When orthorhombic Mg2Zn3Si2O8(O2) (C2221, #20) is calculated with TASK, the TASK-calculated energy separation between the lowest direct gap and the fundamental gap is 0.02 eV.
We ran TASK on cubic hafnium oxysulfide (P213, #198) and found that its TASK-calculated energy separation between the lowest direct gap and the fundamental gap is 0.75 eV.